Calculated properties

We ran r2SCAN on YSiO [R-3m, #166] and found that its volume is 17.2 Å³ per atom.
When Sn3Se4 [C2/m, #12] is calculated with r²SCAN+rVV10, the volume is 27.5 Å³ per atom.
When Li2PdH2 [I4/mmm] is calculated with r2SCAN, the volume is 9.8 Å³ per atom.
When AgRhGeS4 [Imma, #74] is calculated with r2SCAN, the volume is 18.8 Å³ per atom.